an O vacancy near the interface of amorphous La2O3 on amorphous SiO2, 0.5 Å into the amorphous La2O3 from interface 1, at a site bonded to 2 La + 1 Si by DFT (r2SCAN) (remark: one site in one model; not converged with the cell's size; the same calculation in HSE06 missed its lab check) => transition level above valence band of amorphous La2O3 (+1/0) 1.59 eV
H interstitial near the amorphous La2O3/amorphous HfO2 interface, 3.8 Å inside a-HfO2 from interface 1, coordinated by 1 O (q = +1) or by 2 Hf and 2 La (q = -1) by HISS (remark: one site in one model; one charge is only metastable; its depth differs with its charge; the same calculation in HSE06 missed its lab check) => transition level above valence band of amorphous La2O3 (+1/0) 5.61 eV